Within r2SCAN meta-GGA, Ba2EuPoO6 in C2/m is found to have a magnetic moment per atom of 0.00 μB per atom.
8H-BaMnO3 in P63/mmc was studied in r2SCAN+U, where its magnetic moment per atom equals 0.00 μB per atom.
the Hf-Mn compound HfMn12 in C2 was studied in r2SCAN meta-GGA, where its magnetic moment per atom equals 0.00 μB per atom.
Within r2SCAN meta-GGA, Sc2GaGe in Amm2 is found to have a magnetic moment per atom of 0.00 μB per atom.
Mg3MnO4 in Pm-3m was studied in r2SCAN+U, where its magnetic moment per atom equals 0.00 μB per atom.
Within r2SCAN meta-GGA, Ce2Pt4Si2P in Cm is found to have a magnetic moment per atom of 0.00 μB per atom.
the Fe-Ni-Pt compound Fe4Ni5Pt2 in C2/m was studied in r2SCAN meta-GGA, where its magnetic moment per atom equals 1.47 μB per atom.
Within r2SCAN meta-GGA, CaMnCuC (calcium manganese copper carbide) in P4/nmm is found to have a magnetic moment per atom of 0.51 μB per atom.
the Pd-Pt-Au compound Pd6PtAu in P4/mmm was studied in r2SCAN meta-GGA, where its magnetic moment per atom equals 0.31 μB per atom.
the Y-Co-Ru compound Y2Co2Ru in C2/c was studied in r2SCAN meta-GGA, where its magnetic moment per atom equals 0.56 μB per atom.
Cs2MnNp2S6 (cesium manganese neptunium sulfide) in C2/m was studied in r2SCAN+rVV10, where its magnetic moment per atom equals 0.00 μB per atom.
Within r2SCAN meta-GGA, the Ti-V-Ru compound TiV5Ru6 in Immm is found to have a magnetic moment per atom of 0.32 μB per atom.
the Ba-Sr compound BaSr2 in Cmcm was studied in r2SCAN meta-GGA, where its magnetic moment per atom equals 0.03 μB per atom.
LiCaGdS3 (lithium calcium gadolinium sulfide) in C2/m was studied in r2SCAN meta-GGA, where its magnetic moment per atom equals 0.00 μB per atom.
Ra2ZnPuO6 in Immm was studied in r2SCAN+U, where its magnetic moment per atom equals 0.00 μB per atom.
Ba4Fe2WMoO12 in C2 was studied in r2SCAN+U, where its magnetic moment per atom equals 0.00 μB per atom.
CuTi(PO4)2 in P1 was studied in r2SCAN+U, where its magnetic moment per atom equals 0.03 μB per atom.
YbGe(PO4)2 in C2/c was studied in r2SCAN meta-GGA, where its magnetic moment per atom equals 0.00 μB per atom.
When Y2Fe17 (P63/mmc) is measured, the saturation moment per atom is 1.85 μB (Th2Ni17 type, 4.2 K). Within r2SCAN meta-GGA, hexagonal Y2Fe17 in P63/mmc is found to have a magnetic moment per atom of 2.26 μB per atom.
the Ca-La-Co compound CaLaCo in C2/m was studied in r2SCAN+rVV10, where its magnetic moment per atom equals 0.00 μB per atom.
Within r2SCAN+U, CsK2CeBr6 in P21/c is found to have a magnetic moment per atom of 0.10 μB per atom.
Within r2SCAN+rVV10, K2IrBr6 in C2/m is found to have a magnetic moment per atom of 0.11 μB per atom.
Within r2SCAN meta-GGA, KCu2F8 (potassium copper fluoride) in I422 is found to have a magnetic moment per atom of 0.09 μB per atom.
Within r2SCAN meta-GGA, Zr10CrSb5 (zirconium chromium antimonide) in I422 is found to have a magnetic moment per atom of 0.00 μB per atom.